DFT results

formula & space group & system & theory & remark & mean electron mass [electron masses] \\
\hline
BaSrSO & I-4m2 & - & SG4 & - & 0.46 \\
HfGeO4 (hafnium germanate) & I41/amd & - & PBEsol & - & 0.45 \\
Mg2Zn2Sn3HgTe8 & C2 & - & PBEsol & doubtful & 0.34 \\
PdSe6I2 & P-1 & sheet, 3 layers & rVV10 & doubtful & 4.26 \\
BSe (boron monoselenide) & P-3m1 & ultrathin sheet, 1 layer thick & r2SCAN+D3(BJ) & doubtful & 0.30 \\
BiSeI (bismuth selenoiodide) & P21/m & - & r2SCAN+D3(BJ) & - & 0.26 \\
CaMgP2Se6 & R3 & - & r2SCAN+D3(BJ) & - & 0.68 \\
Re2SSe2Te & P-1 & ultrathin sheet, layer count 2 & r2SCAN+D3(BJ) & - & 1.83 \\
CsSrSb & P4/nmm & - & AK13 & doubtful & 1.42 \\
Ce4S5O3 & P-43m & - & mTASK & doubtful & 3.73 \\
ZnGe2O5 & C2/c & - & r2SCAN & - & 0.28 \\
Mg2GeO4 (magnesium orthogermanate) & Fddd & - & r2SCAN+D3(BJ)-ATM & - & 0.35 \\